When As-site Sn in ordered InAs0.25P0.75 (P-43m, No. 215) (sublattice concentration 1/4) is calculated with r²SCAN, the calculated largest spacing between adjacent energy levels near the Fermi level is 0.479 eV and the calculated energy of the lowest unoccupied state relative to the highest occupied state is 0.000 eV.

When a sheet of CuSnO2 (P4mm) (1 layer) is calculated with PBE+D3(BJ), the workfunction is 5.09 eV.